First-principles data

| Crystal | System | Theory | Remark | Binding energy (positive if bound) relative to 2 separate atoms of interstitial F 3.5 Å into the orthorhombic Hf0.5Zr0.5O2 (Fermi level at the VBM of orthorhombic Hf0.5Zr0.5O2) [eV] | Binding energy (positive if bound) relative to 2 separate atoms of interstitial F 3.5 Å into the orthorhombic Hf0.5Zr0.5O2 (Fermi level at mid-gap of orthorhombic Hf0.5Zr0.5O2) [eV] |
|---|---|---|---|---|---|
| O vacancy with 2 F atoms added near the interface between orthorhombic Hf0.5Zr0.5O2(100) and amorphous SiO2 | 0.7 Å into the orthorhombic Hf0.5Zr0.5O2 from interface 1 | DFT (r2SCAN) | one site in one model; a lower state of another sort isn't counted; not checked against measurements | 3.00 | 3.00 |